Simulation summary

According to PET-OMat-S (machine-learned potential), Zn6Hg4Te5SSe4 [#6] has a volume of 28.9 Å^3/atom.
According to MACE-MPA-0 (machine-learned potential), antimony phosphate [#11] (remark: doubtful) has a volume of 15.0 Å^3/atom.
According to GGA-PBEsol, Y2La [#187] has a volume of 32.4 Å^3/atom.
At the PET-MAD-S 1.6 (machine-learned potential) level, ordered Mg0.5Zn0.5O [#8] shows a volume of 11.8 Å^3/atom.
According to GGA-PBE, NbTaScYO8 [#3] has a volume of 12.4 Å^3/atom.
At the MACE-MPA-0 (machine-learned potential) level, In2B2AsP3 [Fmm2] (remark: doubtful: it relaxed to a cell whose proportions differ from the given one's by over 8%) shows a volume of 18.7 Å^3/atom.
According to GGA-PBE, ordered CsI0.25Br0.75 [#229] has a volume of 44.8 Å^3/atom.
According to PET-OMAD-S (machine-learned potential), InAl7P3As2Sb3 [#6] has a volume of 24.6 Å^3/atom.
According to PET-OMat-S (machine-learned potential), PtTiSi2 [#31] has a volume of 15.6 Å^3/atom.
At the GGA-PBE level, titanium arsenide [#194] shows a volume of 17.5 Å^3/atom.
At the GGA-PBEsol level, strontium hexaboride [#221] shows a volume of 10.4 Å^3/atom.
According to GGA-PBEsol, CoTiSi4 [#38] has a volume of 12.7 Å^3/atom.